formula; symmetry; system; theory; N(E) within ~0.4 eV of EF [states/eV per atom]
Sc6OsTe2; P-62m, No. 189; P_Te, 1 in 6; HSE06; 0.610
MgIrP; P2_1/c, No. 14; Pt_Ir, 12.5% Pt; PBEsol; 0.234